Task: estimate the r²SCAN+U result for Sm3FeO6 (Cmc2_1).
Answer: electrons per atom (filled shells, Sm 5d) 1.2, band centre from the valence band top (filled shells, Sm 5d) -2.38 eV, electrons per atom (filled shells, Fe 3d) 5.7, band centre from the valence band top (filled shells, Fe 3d) -4.90 eV, electrons per atom (filled shells, O 2p) 5.0 and band centre from the valence band top (filled shells, O 2p) -1.84 eV

Task: estimate the r²SCAN result for CrZr2Se4 (C2/m).
Answer: energy of formation -1.34 eV/atom